- Na₃Np₂PuS₆ [C2/m, no. 12]: HSE06 computed direct band gap 1.66 eV
- Ag₄AuSr [F-43m, no. 216]: r2SCAN zz component of the Sr electric-field-gradient tensor in its principal axis system 0.00 ×10²¹ V/m², zz component of the Ag electric-field-gradient tensor in its principal axis system -11.5 ×10²¹ V/m², silver electric field gradient (EFG) asymmetry parameter 0.00, zz component of the Au electric-field-gradient tensor in its principal axis system 0.00 ×10²¹ V/m²
- C₂₈H₃₄N₈O₄Se₂ [P-1, no. 2]: r2SCAN+rVV10 effective electron mass at 16° to the [11−1] direction 7.0 mₑ, effective electron mass at 22° to the [011] direction 11 mₑ, electron effective mass in a direction tilted 17 degrees from the a axis 49 mₑ
- Co₂IPr₂ [P6₃/mmc, no. 194]: r2SCAN+rVV10 reflectance trough wavelength 690 nm, dip reflectance 42 %
- PtRhRuV [Pmmm, no. 47]: r2SCAN average volume per atom 13.8 Å³ per atom
- In₃Sr₂ [Fdd2, no. 43]: r2SCAN interband part of Im ε(ω) at a photon energy of 0.5 eV 59, interband part of Im ε(ω) at a photon energy of 0.75 eV 39, interband part of Im ε(ω) at a photon energy of 1 eV 35, interband part of Im ε(ω) at a photon energy of 1.25 eV 37, interband part of Im ε(ω) at a photon energy of 1.5 eV 29, interband part of Im ε(ω) at a photon energy of 2 eV 18
- BaCu3Zn2 [P6/mmm]: r2SCAN ΔEf -0.06 eV atom⁻¹
- Mg3Au2Zn2 [Cmmm]: r2SCAN optical dielectric constant (real part, 633 nm) -22, Im(ε) at 633 nm 16
- PPu₂Rh₃ [R-3m, no. 166]: r2SCAN average volume per atom 16.9 Å³ per atom
- AgCl₆Cs₂Er [Fm-3m, no. 225]: r2SCAN+rVV10 avg. Bader charge (Cs) 0.88 e, avg. Bader charge (Ag) 0.65 e, avg. Bader charge (Er) 2.10 e, avg. Bader charge (Cl) -0.75 e
- Cu₅GePd₄ [P-1, no. 2]: r2SCAN compression modulus 169 GPa
- Al₄AuCa₂Ga₃ [P-4m2, no. 115]: r2SCAN plasma frequency 4.31 eV, root-mean-square Fermi velocity 7.93 ×10⁵ m/s, ρλ 22.7 ×10⁻¹⁶ Ω m², lowest Drude plasma frequency 1.80 eV, max. plasma freq. 5.12 eV, product of resistivity and electron mean free path along the most favourable axis 16.5 ×10⁻¹⁶ Ω m²